At the vdW-DF-C09 level, a neutral single vacancy (V(C)) (site 2 of 2) in graphite (C) (#194) (48-site supercell) shows a computed energy gap between occupied and unoccupied states of 0.000 eV.
According to PBE+D3(BJ), a sheet of BiSbSTe2 (R3m) (3 layers) has a cleavage energy E_cl of 0.57 J/m2.
According to rigid-ion Morse (force field), Mg3ZnO4 (#215) has a compression modulus of 128 GPa.
According to PBE+D3(BJ), a (110) thin film of KCl (approximately 8 Å thick, with Rb on the outermost K sites) has a computed E_gap of 4.69 eV.
According to DFT-PBEsol, an aluminum substitutional on indium (Al(In)) (next to 10 Au and 2 Ni) in Ni5Au7AgIn3 (#38) (1 in every 6 substituted) has a density of electronic states g(E) within roughly 0.4 eV on either side of the Fermi level of 0.616 states/eV per atom.
At the DFT-PBEsol level, the neutral nitrogen vacancy (V(N)) (site 2 of 6) in In3GaAl2N6 (#156) (36-site supercell) shows an average outward relaxation of the first-neighbor shell around the defect of 0.024 Å and a greatest distance moved by any host atom of 0.049 Å.
According to RPBE, Na2Bi2S3Te (#8) has a computed E_gap of 1.21 eV.
According to PET-OMat-S (machine-learned potential), TaWMo3 (#8) has a lowest zone-center optical phonon frequency (negative if imaginary) of 134.6 1/cm.
According to DFT-PBE, the (11-20) surface of NbMoN2 (P63/mmc) (5.8 Å film) has a density of electronic states g(E) within roughly 0.2 eV on either side of the Fermi level of 0.460 states/eV per atom.
At the PBE+D3(BJ) level, a two-dimensional structure of Bi2Te3 (#166) (3-layer-thick film) shows an average distance from each atom to its closest neighbor of 3.099 Å, a height difference Δz between the highest and lowest atoms of 27.82 Å and a mean spacing of neighbouring layers of 10.15 Å.
At the MEAM (force field) level, the (110) surface of B2 PtAl (Pm-3m) (17.3 Å film) shows a surface energy per unit area of 1.85 J/m2.
According to DFT (LDA), B1 AlN has a mean electronic dielectric constant ε_∞ of 5.048, a n_∞ (orientational average) of 2.247 and a birefringence Δn (n_e − n_o) of 0.000. Measurements on AlN (P63mc) find an electronic permittivity of 4.6. Measurements on AlN (wurtzite, P63mc) find a refractive index of 2.15 (300 K, infrared).
At the mBJ level, MgCdZn2Sn2O8 (#6) shows a computed E_gap of 2.66 eV.
At the PBE+D3(BJ) level, a sheet of In3Ga3S2Se4 (Cm) (1 layer) shows a computed E_gap of 1.77 eV.
At the revPBE+D3(BJ) level, the (11-20) surface of InBP2 (R3m) (5.5 Å film) (remark: doubtful: it includes the strain energy of another functional's geometry) shows a surface energy per unit area of 0.44 J/m2.
At the DFT-PBEsol level, Mg2CdZnSO3 (#6) shows a mass density of 4.289 g cm⁻³, an average distance from each atom to its closest neighbor of 2.037 Å, a lattice parameter a of 5.650 Å, a cell parameter along the b axis of 3.512 Å, a unit-cell parameter c of 5.979 Å and a conventional unit-cell parameter β of 90.46 degrees.
At the DFT-PBEsol level, the (11-20) facet of Sc2O3 (#148) (10.7 Å thick) shows a CBM depth below vacuum of 2.76 eV.
According to DFT-PBE, the (100) facet of InGaAl2N4 (#82) (11.5 Å thick) has an ionisation energy of 4.76 eV.
At the PET-OMAD-S (machine-learned potential) level, Mg2Cd4SSe5 (#156) shows an atomic volume of 26.9 Å^3/atom.
At the DFT-PBE level, Al3P2As (P3m1) shows a lattice parameter a of 3.946 Å and a unit-cell parameter c of 9.667 Å.
According to PET-OMat-S (machine-learned potential), ThReB4 (#65) has an atomic volume of 11.2 Å^3/atom.
According to r2SCAN+D3(BJ), a two-dimensional structure of CdPSe3 (#148) (1L) (remark: doubtful) has a CBM depth below vacuum of 4.00 eV.
According to DFT-r2SCAN, a neutral lithium interstitial (Li(i)) in YSc5N6 (#164) (36-site supercell) has a greatest distance moved by any host atom of 0.214 Å.
At the DFT-PBEsol level, a lead substitutional on boron (Pb(B)) (site 3 of 5) in GaB5P3As3 (#156) (1 in every 15 substituted) shows a density of electronic states g(E) within roughly 0.4 eV on either side of the Fermi level of 0.133 states/eV per atom.